compound  system  method  remark  electronic contribution to the reaction energy [eV]  thermodynamic driving force as ΔG of reaction at 200 °C, each gas at 1 bar [eV]  thermodynamic driving force as ΔG of reaction at 300 °C, each gas at 1 bar [eV]  thermodynamic driving force as ΔG of reaction at 400 °C, each gas at 1 bar [eV]
reaction Mo(PhEt)2(g) + 32 N2O(g) → Mo(s) + 16 CO2(g) + 10 H2(g) + 32 N2(g)  PhEt: ethylbenzene  r2SCAN+rVV10//rev-vdW-DF2  this method missed its lab check, putting depositions too far uphill  -74.01  -94.02  -97.52  -101.11
reaction RuCp2(g) + 10 (CH3)2NNH2(g) → Ru(s) + 10 CH3NCH2(g) + 10 HCN(g) + 15 H2(g)  -  RPBE//rev-vdW-DF2  this method missed its lab check, putting depositions too far uphill  13.07  -8.37  -11.90  -15.48
reaction Rh(Me-amd)(CO)2(g) + 13/2 H2O2(g) → Rh(s) + 4 CO2(g) + 2 HCN(g) + 3 H2(g) + 7 H2O(g)  Me-amd: N,N'-dimethylacetamidinate  RPBE//rev-vdW-DF2  this method missed its lab check, putting depositions too far uphill  -18.04  -24.10  -25.18  -26.26